BaPtZn (space group P63/mmc), neutral zinc vacancy, 24-atom supercell, elemental reference states by r2SCAN -> formation energy 1.06 eV
Al3N2P (space group I-4m2), neutral phosphorus vacancy, 54-atom supercell, elemental reference states by PET-OMAD-S (machine-learned potential) -> formation energy 0.69 eV
CaZnGe (space group P63/mmc), neutral zinc antisite on the germanium site, 24-atom supercell, elemental reference states by SevenNet-l3i5 (machine-learned potential) -> formation energy 0.89 eV
IrInO4 (space group P2/c), neutral indium antisite on the iridium site, 24-atom supercell, elemental reference states by HSE06 (remark: doubtful: it includes the strain energy of another functional's geometry) -> formation energy -0.99 eV
Ca2Pt7CuP3 (space group I-4m2), neutral hydrogen interstitial, 26-atom supercell, elemental reference states by PET-OMAD-S (machine-learned potential) -> formation energy 0.28 eV
Nb4WC2N3 (space group P-6m2), neutral tungsten vacancy, 40-atom supercell, elemental reference states by r2SCAN+SOC -> formation energy 3.31 eV
LiAg2BiCl6 (space group R3), neutral bismuth antisite on the silver site (site 2 of 2), 30-atom supercell, elemental reference states by PBEsol -> formation energy 0.64 eV
GaAlB2P4 (space group Cm), neutral P vacancy (site 3 of 4), 32-atom cell, from the pure elements by r2SCAN+D3(BJ) -> formation energy 4.35 eV